Simulation summary

a-In–Ga–Zn–O with cation ratio In:Ga:Zn = 2:1:1, O atom (of a hydroxyl; neighbours Zn at 2.10 Å (which has 4 O), In at 2.21 Å (5 O), In at 2.28 Å (5 O); H at 1.007 Å; 1.01 Å from the defect) at interstitial H (charge +1; as a hydroxyl; nearest metals Ga at 2.5 Å, Zn at 2.6 Å, In at 2.7 Å, Zn at 2.8 Å and In at 3.0 Å) by HSE06 on r²SCAN geometries (remark: such values missed their lab check; a learned potential made the glass; includes a lasting rearrangement of the glass; the sign means little, as η is near 1) → ¹⁷O quadrupolar coupling constant C_Q 4.08 MHz, ηQ 0.81
amorphous InGaZnO4 (cooled at 270 K/ps), O atom (bonded to 3 Ga at 1.82 to 1.99 Å), defect-free, quenched sample 6 by HSE06 on r²SCAN geometries (remark: such values missed their lab check; a learned potential made the glass) → ¹⁷O quadrupolar coupling constant C_Q 5.94 MHz
a-In–Ga–Zn–O with cation ratio In:Ga:Zn = 4:1:1, O atom (bonded to 2 In and 2 Ga; 3.82 Å from the defect) at interstitial H (charge -1; as H on metal; nearest metals In at 1.9 Å, In at 2.2 Å, In at 2.5 Å, In at 2.6 Å and Zn at 3.2 Å) by r²SCAN (remark: such values missed their lab check; a learned potential made the glass; usually not the lowest form at this charge; includes a lasting rearrangement of the glass) → ¹⁷O quadrupolar coupling constant C_Q -2.35 MHz, ηQ 0.83
a-In–Ga–Zn–O with cation ratio In:Ga:Zn = 4:2:3, O atom (bonded to 2 In and 2 Zn at 1.99 to 2.30 Å), pristine structure from quench run 4 by r²SCAN (remark: such values missed their lab check; a learned potential made the glass) → ¹⁷O quadrupolar coupling constant C_Q 3.12 MHz, ηQ 0.28
a-In–Ga–Zn–O with cation ratio In:Ga:Zn = 1:1:2, O atom (bonded to 2 Ga; to 1 In and 2 Ga without the defect; 3.54 Å from the defect) at an O vacancy (charge 0; the missing O was bonded to 2 In and 2 Zn; nearest metals Zn at 1.7 Å, In at 2.2 Å, In at 2.6 Å, Zn at 3.0 Å and Ga at 3.1 Å) by LAK on r²SCAN geometries (remark: such values missed their lab check; a learned potential made the glass) → ¹⁷O quadrupolar coupling constant C_Q -4.13 MHz
amorphous In-Zn-O with In:Zn = 1:1, O atom (bonded to 3 In and 1 Zn; 3.50 Å from the defect) at interstitial H (charge -1; as a hydroxyl; nearest metals Zn at 2.5 Å, In at 2.6 Å, In at 2.7 Å, Zn at 2.8 Å and In at 2.8 Å) by HSE06 on r²SCAN geometries (remark: such values missed their lab check; a learned potential made the glass; it may ionize in a larger cell; metals trap two of the electrons, and in HSE06 such forms are almost never as stable as charge +1; includes a lasting rearrangement of the glass) → ¹⁷O quadrupolar coupling constant C_Q -3.15 MHz
a-In2O3, O atom (bonded to 3 In at 2.10 to 2.12 Å), pristine structure from quench run 4 by r²SCAN (remark: such values missed their lab check; a learned potential made the glass) → ¹⁷O quadrupolar coupling constant C_Q 4.89 MHz, ηQ 0.20
amorphous In-Zn-O with In:Zn = 1:3, O atom (bonded to 2 In and 2 Zn; 3.87 Å from the defect) at an O vacancy holding one H (charge -1; as H on metal; the missing O was bonded to 1 In and 3 Zn; nearest metals Zn at 2.0 Å, Zn at 2.1 Å, Zn at 2.4 Å, In at 2.5 Å and Zn at 3.1 Å) by LAK on r²SCAN geometries (remark: such values missed their lab check; a learned potential made the glass; it may ionize in a larger cell; metals trap two of the electrons, and in HSE06 such forms are almost never as stable as charge +1; includes a lasting rearrangement of the glass) → ¹⁷O quadrupolar coupling constant C_Q 3.18 MHz
a-In–Ga–Zn–O with cation ratio In:Ga:Zn = 2:1:2, O atom (bonded to 2 Ga and 2 Zn; to 2 Ga and 1 Zn without the defect; 3.73 Å from the defect) at interstitial H (charge -1; as H on metal; nearest metals Ga at 1.7 Å, Ga at 1.8 Å, In at 2.7 Å, Zn at 3.0 Å and Ga at 3.3 Å) by r²SCAN (remark: such values missed their lab check; a learned potential made the glass; usually not the lowest form at this charge) → ¹⁷O quadrupolar coupling constant C_Q -3.49 MHz, ηQ 0.52
amorphous In-Ga-O with In:Ga = 1:2, O atom (bonded to 2 In and 2 Ga; 3.51 Å from the defect) at interstitial H (charge -1; as a hydroxyl; nearest metals Ga at 2.5 Å, In at 2.6 Å, Ga at 2.6 Å, In at 2.8 Å and Ga at 2.9 Å) by HSE06 on r²SCAN geometries (remark: such values missed their lab check; a learned potential made the glass; metals trap two of the electrons, and in HSE06 such forms are almost never as stable as charge +1; includes a lasting rearrangement of the glass) → ¹⁷O quadrupolar coupling constant C_Q -3.66 MHz
a-In–Ga–Zn–O with cation ratio In:Ga:Zn = 1:2:1, O atom (bonded to 3 Ga; 3.26 Å from the defect) at interstitial H (charge -1; as H on metal; nearest metals Zn at 1.6 Å, In at 2.2 Å, Ga at 2.2 Å, Ga at 3.3 Å and Zn at 3.6 Å) by LAK on r²SCAN geometries (remark: such values missed their lab check; a learned potential made the glass; usually not the lowest form at this charge; includes a lasting rearrangement of the glass) → ¹⁷O quadrupolar coupling constant C_Q 4.00 MHz
amorphous Ga-Zn oxide (Ga:Zn = 1:1), O atom (bonded to 2 Ga and 2 Zn at 1.85 to 2.09 Å), defect-free, quenched sample 1 by HSE06 on r²SCAN geometries (remark: such values missed their lab check; a learned potential made the glass) → ¹⁷O quadrupolar coupling constant C_Q 3.27 MHz
amorphous In-Ga-Zn oxide (In:Ga:Zn = 1:3:6), O atom (bonded to 1 In and 2 Zn at 1.91 to 2.07 Å), defect-free, quenched sample 4 by LAK on r²SCAN geometries (remark: such values missed their lab check; a learned potential made the glass) → ¹⁷O quadrupolar coupling constant C_Q 4.38 MHz
amorphous In-Zn-O with In:Zn = 1:5, O atom (bonded to 3 In and 1 Zn; 2.73 Å from the defect) at an O vacancy (charge 0; the missing O was bonded to 3 In and 2 Zn; nearest metals In at 1.5 Å, Zn at 2.2 Å, Zn at 2.3 Å, In at 2.6 Å and In at 2.6 Å) by HSE06 on r²SCAN geometries (remark: such values missed their lab check; a learned potential made the glass) → ¹⁷O quadrupolar coupling constant C_Q 3.99 MHz
a-In–Ga–Zn–O with cation ratio In:Ga:Zn = 3:1:1, O atom (bonded to 2 In, 1 Ga and 1 Zn; 2.62 Å from the defect) at interstitial H (charge -1; as H on metal; nearest metals Zn at 1.7 Å, In at 1.9 Å, Zn at 2.3 Å, In at 2.7 Å and In at 3.3 Å) by HSE06 on r²SCAN geometries (remark: such values missed their lab check; a learned potential made the glass; usually not the lowest form at this charge; includes a lasting rearrangement of the glass) → ¹⁷O quadrupolar coupling constant C_Q -3.42 MHz
amorphous In-Ga-Zn oxide (In:Ga:Zn = 10:1:1), O atom (bonded to 2 In and 1 Ga at 1.83 to 2.14 Å), defect-free, quenched sample 4 by HSE06 on r²SCAN geometries (remark: such values missed their lab check; a learned potential made the glass) → ¹⁷O quadrupolar coupling constant C_Q 5.54 MHz
a-In–Ga–Zn–O with cation ratio In:Ga:Zn = 2:2:1, O atom (bonded to 2 In and 1 Ga; 2.90 Å from the defect) at interstitial H (charge -1; as H on metal; nearest metals In at 1.7 Å, Ga at 2.5 Å, Ga at 2.6 Å, Ga at 3.3 Å and Ga at 3.3 Å) by r²SCAN (remark: such values missed their lab check; a learned potential made the glass; the structure isn't a minimum in HSE06; usually not the lowest form at this charge) → ¹⁷O quadrupolar coupling constant C_Q 5.22 MHz, ηQ 0.08
a-In–Ga–Zn–O with cation ratio In:Ga:Zn = 2:3:1, O atom (bonded to 1 In, 2 Ga and 1 Zn at 1.85 to 2.15 Å), pristine structure from quench run 1 by r²SCAN (remark: such values missed their lab check; a learned potential made the glass) → ¹⁷O quadrupolar coupling constant C_Q 2.74 MHz, ηQ 0.61
a-In–Ga–Zn–O with cation ratio In:Ga:Zn = 2:1:3, O atom (bonded to 2 In and 1 Zn; 2.36 Å from the defect) at interstitial H (charge +1; as a hydroxyl; nearest metals In at 2.3 Å, Zn at 2.5 Å, In at 2.6 Å, Zn at 3.0 Å and In at 3.1 Å) by LAK on r²SCAN geometries (remark: such values missed their lab check; a learned potential made the glass) → ¹⁷O quadrupolar coupling constant C_Q 4.34 MHz
amorphous In-Zn-O with In:Zn = 2:1, O atom (bonded to 2 In and 2 Zn at 1.92 to 2.39 Å), pristine structure from quench run 1 by r²SCAN (remark: such values missed their lab check; a learned potential made the glass) → ¹⁷O quadrupolar coupling constant C_Q 1.44 MHz, ηQ 0.67
amorphous Ga-Zn-O with Ga:Zn = 1:2, O atom (bonded to 2 Ga and 2 Zn at 1.85 to 2.08 Å), pristine structure from quench run 1 by HSE06 on r²SCAN geometries (remark: such values missed their lab check; a learned potential made the glass) → ¹⁷O quadrupolar coupling constant C_Q -4.09 MHz
amorphous Ga2O3, O atom (bonded to 3 Ga; 3.52 Å from the defect) (the lower in coupling of 2 such) at an O vacancy (charge +2; the missing O was bonded to 3 Ga; nearest metals Ga at 1.9 Å, Ga at 2.0 Å, Ga at 2.1 Å, Ga at 2.7 Å and Ga at 2.9 Å) by LAK on r²SCAN geometries (remark: such values missed their lab check; a learned potential made the glass) → ¹⁷O quadrupolar coupling constant C_Q 3.84 MHz
amorphous Ga-Zn-O with Ga:Zn = 1:5, O atom (bonded to 1 Ga and 3 Zn; 3.28 Å from the defect) at an O vacancy (charge 0; the missing O was bonded to 4 Zn; nearest metals Zn at 1.4 Å, Zn at 1.9 Å, Zn at 1.9 Å, Ga at 3.3 Å and Zn at 3.5 Å) by r²SCAN (remark: such values missed their lab check; a learned potential made the glass) → ¹⁷O quadrupolar coupling constant C_Q 2.31 MHz, ηQ 0.29
a-In–Ga–Zn–O with cation ratio In:Ga:Zn = 1:1:4, O atom (bonded to 1 In and 3 Zn; 3.22 Å from the defect) at an O vacancy (charge +2; the missing O was bonded to 1 In and 3 Zn; nearest metals In at 1.6 Å, Zn at 2.5 Å, Zn at 2.5 Å, Zn at 2.7 Å and Ga at 3.0 Å) by r²SCAN (remark: such values missed their lab check; a learned potential made the glass) → ¹⁷O quadrupolar coupling constant C_Q -2.48 MHz, ηQ 0.82